Computed values

[HSE06 on r2SCAN+rVV10 geometries] a free-standing (100) film of 7 cation layers cut from polar orthorhombic (Pca21) HfO2, polar axis c, bare (remark: not checked against measurements; the k-mesh can miss a band edge): average bulk-based EA of the two surfaces = 2.66 eV
[one-shot HSE06 on r2SCAN+rVV10 orbitals and geometries] isolated slab with 5 metal-atom layers built from bulk non-polar Pbcn ZrO2 in the (011) orientation, indices based on a 5.0 × 5.6 × 5.2 Å unit cell, bare surfaces (remark: not checked against measurements; the Pbcn crystal isn't quite a minimum; it may have no barrier to the lower form; only metastable; the k-mesh can miss a band edge): average bulk-based EA of the two surfaces = 1.07 eV
[one-shot HSE06 on r2SCAN+rVV10 orbitals and geometries] vacuum-separated Hf0.5Zr0.5O2 (011) slab containing 8 cation planes and constructed from the non-centrosymmetric orthorhombic structure (space group Pca2_1), c as the polar axis, Hf layers alternating with Zr layers, each surface carrying 3 adsorbed HCl per 37 Å² (remark: not checked against measurements; it may have no barrier to the lower form; some molecules are loosely bound and turn easily; sensitive to the arrangement of H; only metastable; the k-mesh can miss a band edge): electron affinity from the bulk CBM at the positive polar surface = 2.73 eV, E_vac − E_CBM(bulk) at the negative polar face = 4.93 eV